## (110)-oriented CrIrMnSi surface in F-43m, t_film = 6.2 Å
DFT (r2SCAN) results
remark: doubtful
workfunction: 4.9 eV